Simulation summary

Calculations on a vacancy on O's site in ZnInGaO4 (R3m) (ordered configuration, O site (3 Ga, 1 Zn neighbors), charge state q = 0, n_def = 1 × 10²⁰ cm⁻³, T = 300 K, BTE-RTA) with r2SCAN + T-matrix and Boltzmann transport (remark: this method missed its lab check; the real, disordered material conducts heat much less well; a lower structure may have been missed; this charge state may not be the stable one) yield a phonon mean free path at 50% cumulative thermal conductivity of 210 nm.